Computed values

| compound | space group | method | result |
|---|---|---|---|
| orthorhombic Te<sub>5</sub>Y<sub>2</sub> | Cmcm | r2SCAN+rVV10 | Fermi-level density of states g(E<sub>F</sub>) in the presence of SOC 0.16 per eV per atom |
| rhombohedral GeSe<sub>2</sub>Sn | R3m | r2SCAN+rVV10 | nearest-neighbour Ge–Se distance 2.61 Å; nearest-neighbour Sn–Se distance 2.76 Å |
| tetragonal Na<sub>4</sub>Pb | I4/m | DFT (r2SCAN) | unscreened Drude plasma energy 2.37 eV; minimum unscreened plasma energy over polarizations 2.19 eV; lowest plasmon excitation energy 7.96 eV; plasmonic FOM (−Re ε/Im ε) at 633 nm 0.24; α<sub>s</sub> (opaque sample) 46 %; T<sub>lum</sub> (film thickness 10 nm) 32 % |
| BaCo12B6 | R-3m | DFT (r2SCAN) | occupation n_5p per Ba atom 5.9; band center ε_5p − E<sub>F</sub> of occupied Ba states -12.49 eV; occupation n_3d per Co atom 7.8; band center ε_3d − E<sub>F</sub> of occupied Co states -2.21 eV; occupation n_2p per B atom 2.7; band center ε_2p − E<sub>F</sub> of occupied B states -4.15 eV |
| monoclinic AtBr<sub>5</sub>V<sub>2</sub> | C2 | r2SCAN+U+rVV10 | energy separation to the next valence band of the same spin 0.05 eV |
| C8H14O10 | P21/c | r2SCAN+rVV10 | effective mass of electrons at an angle of 6° to the crystallographic c axis 6.2 m_0; m<sub>n</sub>* at 6° to the bc-plane normal 9.1 m_0 |
| tetragonal F<sub>2</sub>In<sub>2</sub>O<sub>5</sub>Sr<sub>3</sub> | I4/mmm | hybrid DFT (HSE06) | calculated minimum vertical gap between the valence and conduction bands 4.56 eV; calculated E<sub>gap</sub> with SO coupling 3.22 eV |
| triclinic AlCoO<sub>8</sub>W<sub>2</sub> | P-1 | r2SCAN+U | bulk modulus K 192 GPa |
| AgSb(SO4)2 | R-3 | DFT (r2SCAN) | electron band mass 0.69 m_0 |
| AgTaO3 | R3c | DFT (r2SCAN) | avg. Bader charge (Ag) 0.71 e; avg. Bader charge (Ta) 3.06 e; avg. Bader charge (O) -1.26 e |
| BaSrGa4O8 | Imm2 | DFT (r2SCAN) | G-modulus 42.2 GPa; E 109 GPa; Poisson's ratio ν 0.29; crystal density 5.11 g/cm3; bulk modulus (K) 85.9 GPa; Ranganathan–Ostoja-Starzewski anisotropy index 0.09 |
| cubic Ir<sub>4</sub>MgTh | F-43m | DFT (r2SCAN) | cell volume per atom 17.8 Å³/atom |
| rhombohedral AuCNb<sub>2</sub> | R3m | DFT (r2SCAN) | mean Bader basin volume V<sub>Bader</sub> of Nb 13.2 Å^3; mean Bader basin volume V<sub>Bader</sub> of Au 22.5 Å^3; mean Bader basin volume V<sub>Bader</sub> of C 11.0 Å^3 |
| monoclinic C<sub>14</sub>H<sub>18</sub>MgO | C2/c | r2SCAN+rVV10 | E<sub>form</sub> -0.12 eV atom⁻¹ |
| orthorhombic F<sub>8</sub>Li<sub>2</sub>PdZn | Cmmm | r2SCAN with spin–orbit coupling | valence-band spin-splitting energy 0.00 meV; valence-band spin-splitting coefficient α 0.00 eV Å; energy separation of the spin-split conduction bands 0.00 meV; spin-splitting coefficient α for conduction electrons 0.00 eV Å |
| monoclinic Fe<sub>7</sub>Sn<sub>8</sub> | P2/m | DFT (r2SCAN) | PDOS(E<sub>F</sub>) of iron 3d orbitals per eV per atom of Fe 0.55; PDOS(E<sub>F</sub>) of tin 5s orbitals per eV per atom of Sn 0.051; PDOS(E<sub>F</sub>) of tin 5p orbitals per eV per atom of Sn 0.21 |